Task: estimate the r2SCAN+rVV10 result for a surface Zn atom (bonded to 4 O; 1.3 Å below the adsorbate-free surface's top heavy atom; one of 2 alike) beside reacted HCl (split into Cl (on Zn) and H (on O)) on hydroxylated (0001) slab of wurtzite ZnO (bridging OH: 5.6 nm⁻²) (surface concentration Γ = 0.92 nm⁻²) (remark: the slab has an unscreened polarization field; other products may be lower).
Answer: distance from Zn to its nearest bonded O neighbour 1.94 angstrom and maximum bond distance r_max(Zn–O) 2.09 angstrom